At the LDA level, cubic Zn₂Se₃O (Pn3̄m) shows a formation energy per atom of 0.07 eV atom⁻¹.
According to PET-MAD-S 1.6+D3(BJ) (machine-learned potential), monoclinic InAt₃ (C2/m) has a formation energy per atom of -0.64 eV atom⁻¹.